HSE06 gives monoclinic Sn2ReZrS8 [C2/m, no. 12] an electronic density of states near the Fermi level (within about 0.4 eV) of 0.317 states/eV per atom.

optB86b-vdW+U predicts that orthorhombic ZnMgSi2O6 [I222, no. 23] (remark: doubtful) has a hole effective mass (harmonic mean over directions) of 2.753 m₀.

r²SCAN predicts that tetragonal GaHg2AgS4 [I-42m, no. 121] has a hole effective mass (harmonic mean over directions) of 0.287 m₀.

Stillinger-Weber (force field) predicts that Cd2Hg3STe4 [Cm] (-0.8% uniaxial strain along [010]) has a softest optical mode frequency at q = 0 (negative if unstable) of 37.62 cm^-1.